DFT results

- triclinic YbWF6 (#2): r2SCAN+U volume per atom 16.8 Å³ per atom
- HfZrTa2Sn2 (I4mm): r²SCAN N(E_F) with SOC 0.45 per eV per atom
- KBe2B3O7 (C2/c): r²SCAN C11 183 GPa, C12 38.4 GPa, C13 23.1 GPa, C22 205 GPa, C23 44.0 GPa, C33 55.2 GPa
- CePt2Si2 (P4/nmm): r²SCAN N(E_F) with SOC 0.62 per eV per atom
- hexagonal MgAgZn (#187): r²SCAN silver 4d density of states at the Fermi energy per eV per silver atom 0.035, zinc 3d density of states at the Fermi energy per eV per zinc atom 0.003
- cubic FrYbCl3 (#221): r2SCAN+rVV10 volume per atom 31.2 Å³ per atom
- trigonal LaCuSe2 (#156): r2SCAN+rVV10 n(La 5d) per atom summed over filled states 1.9, n(La 4f) per atom summed over filled states 0.2, DOS-weighted average of E − E_VBM over occupied La 4f states -1.47 eV, n(Cu 3d) per atom summed over filled states 9.8, DOS-weighted average of E − E_VBM over occupied Cu 3d states -1.81 eV, n(Se 4p) per atom summed over filled states 4.7
- monoclinic AlGe (#8): r²SCAN unscreened intraband plasma energy 6.00 eV, smallest principal Drude plasma energy ħω_p 1.59 eV, lowest plasmon energy 15.33 eV, threshold photon energy ħω_ib for interband absorption 0.32 eV, total solar absorptance of an opaque surface 45 %, VLT (10 nm film) 27 %
- RbYHgI6 (P312): r2SCAN+rVV10 ⟨q_Bader⟩(Rb) 0.84 e, ⟨q_Bader⟩(Y) 1.99 e, ⟨q_Bader⟩(Hg) 0.57 e, ⟨q_Bader⟩(I) -0.57 e
- monoclinic C15H11ClO2 (#4): r2SCAN+rVV10 ⟨q_Bader⟩(C) 0.12 e, ⟨q_Bader⟩(H) 0.07 e, ⟨q_Bader⟩(O) -1.20 e, ⟨q_Bader⟩(Cl) -0.24 e
- tetragonal PaBr4F (#87): r2SCAN+rVV10 volume per atom 32.5 Å³ per atom
- triclinic Ca2MnSbO6 (#2): r2SCAN+U shifted to the HSE06 gap calculated E_onset − E_g 1.10 eV, energy at which direct absorption first reaches 10 per micrometre 4.11 eV, direct-transition absorption coefficient α(589 nm) 0.00 per μm, limiting efficiency of a 0.5-micrometre-thick solar cell based on the direct absorption spectrum 1.3 %
- Ca5N2Se2 (C2/m): r²SCAN nearest-neighbour Ca–N distance 2.32 angstrom, nearest-neighbour Ca–Se distance 2.87 angstrom
- γ-aluminium oxide hydroxide (#36): HSE calculated smallest valence-to-conduction band separation at the same k-point 7.34 eV, calculated band gap with SOC 7.34 eV
- tetragonal Mg3Ag12Ga (#123): r²SCAN ⟨q_Bader⟩(Mg) 1.57 e, ⟨q_Bader⟩(Ag) -0.41 e, ⟨q_Bader⟩(Ga) 0.24 e
- orthorhombic Sr7SnP6 (#72): r2SCAN+rVV10 electron mass parallel to the a-axis 0.25 mₑ, electron effective mass along b 0.29 mₑ, electron effective mass along [001] 0.36 mₑ